We ran HSE06 on La-site Ba (Ba_La) in La2BiS [R-3m, rhombohedral] (1 in 14) and found that its density of states N(E) averaged over approximately EF ± 0.4 eV is 0.359 states/eV per atom.

We ran r2SCAN+SOC on Sn substituting for Zr (17-fold site) in Zr5Ga3O [P63/mcm] (1 in 20) and found that its density of states N(E) averaged over approximately EF ± 0.4 eV is 0.540 states/eV per atom.

When ZrNi3Si2 [P6/mmm] is calculated with r2SCAN, the density of states N(E) averaged over approximately EF ± 0.4 eV is 0.504 states/eV per atom, the spin polarization around the Fermi energy is -7.46 % and the highest spin moment of any atom is 0.411 μB.

We ran r2SCAN+SOC on TaWN2 [P3m1] and found that its density of states N(E) averaged over approximately EF ± 0.4 eV is 0.550 states/eV per atom.

We ran MS1 on Pb substituting for Mg in Heusler MgNi2In [Fm-3m] (1 in 8) and found that its density of states N(E) averaged over approximately EF ± 0.4 eV is 0.599 states/eV per atom.

When Rh-site Cu (Cu_Rh) in SrRhNiGa2 [I-4m2, tetragonal] (1 in 5) is calculated with PBEsol, the density of states N(E) averaged over approximately EF ± 0.4 eV is 0.491 states/eV per atom.

We ran PBEsol on Cu substituting for Rh in Ru5Rh2Al7 [P2/m] (1 in 4) and found that its density of states N(E) averaged over approximately EF ± 0.4 eV is 0.563 states/eV per atom.

When TiFeIrIn [F-43m, cubic] is calculated with r2SCAN, the density of states N(E) averaged over approximately EF ± 0.4 eV is 0.413 states/eV per atom.

When Zr2TaVNb12 [Imm2] is calculated with PBEsol, the density of states N(E) averaged over approximately EF ± 0.4 eV is 1.461 states/eV per atom, the Voigt–Reuss–Hill shear modulus is 30.16 GPa, the polycrystalline Young's modulus (Hill) is 85.33 GPa, the maximum phonon frequency at Γ (simulation cell) is 220.3 cm^-1, the mixing energy relative to ZrTaNb6 and ZrVNb6 in the Amm2 structure is -0.144 meV/atom and the Hill-averaged Poisson ratio is 0.415.

When neutral antisite Cu on the Ta sublattice (Cu_Ta) (14-fold site) in Ta4Cu3 [P6/mmm, hexagonal] (28-atom cell) is calculated with mBEEF, the density of states N(E) averaged over approximately EF ± 0.4 eV is 0.835 states/eV per atom.

When In substituting for Mg (13-fold site) in Mg6PtGa2 [P31m] (1 in 36) is calculated with HSE06, the density of states N(E) averaged over approximately EF ± 0.4 eV is 0.305 states/eV per atom.

We ran r2SCAN on neutral antisite W on the Ta sublattice (W_Ta) (site 2 of 2) in Ta2WMoN4 [P3m1, trigonal] (32-atom cell) (remark: doubtful: the cells may differ in a second way, such as a distortion that only some of them made, so their differences needn't come from the stated change) and found that its density of states N(E) averaged over approximately EF ± 0.4 eV is 0.276 states/eV per atom.

When a neutral O interstitial (O_i) in Pt5Ag7 [Pm, monoclinic] (36-atom cell) is calculated with HSE12s, the density of states N(E) averaged over approximately EF ± 0.4 eV is 0.323 states/eV per atom.

We ran PBEsol on a neutral Cu-on-Zn antisite (site 1 of 2) in AgCuZn2 [I-4m2] (36-atom cell) and found that its density of states N(E) averaged over approximately EF ± 0.4 eV is 0.244 states/eV per atom.

When Zr-site Ta (Ta_Zr) in 1T-ZrTe2 (1 in 9) is calculated with r2SCAN+D3(BJ), the density of states N(E) averaged over approximately EF ± 0.4 eV is 0.326 states/eV per atom.

We ran HSEsol on the neutral Hf vacancy (V_Hf) in HfTa3C4 [I4/mmm, tetragonal] (32-atom cell) and found that its density of states N(E) averaged over approximately EF ± 0.4 eV is 0.198 states/eV per atom.